First-principles data

GGA-PBE predicts that the (100) face of TiBrCl (#129) (11.5 Å film) (remark: doubtful: the reference from which the result counts may be unsound) has a surface energy of 0.10 J/m^2.
PBE+D3(BJ) predicts that a 2D sheet of BiTaS4 (#8) (2 layers) (remark: doubtful: the cells may differ in a second way, such as a distortion that only some of them made, so their differences needn't come from the stated change) has an electronic DOS in a window of about ±0.2 eV centered on the Fermi energy of 0.314 states/eV per atom.
GGA-PBEsol predicts that the (010) face of PbZnS2 (#8) (3.8 Å film) (remark: doubtful: the cells may differ in a second way, such as a distortion that only some of them made, so their differences needn't come from the stated change) has a surface energy of 0.11 J/m^2.
LAK gives a neutral vacancy on the phosphorus sublattice (V_P) (site 3 of 3) in B6P5N (#8) (36-atom cell) a total spin magnetic moment of the cell of 1 Bohr magnetons and a largest local magnetic moment (spin contribution) of 0.259 Bohr magnetons.